DFT results

TiSi2 in Fddd, interstitial Br, most stable site, Br takes a site of Si and pushes that atom out, Br next to 5 Ti and 10 Si, host Si displaced off the lattice sites
functional: r²SCAN
minimum Br-Ti distance: 2.59 Å
minimum Br-Si distance: 2.78 Å
off-center displacement of Br from the vacancy at the nearest ideal Si site: 0.12 Å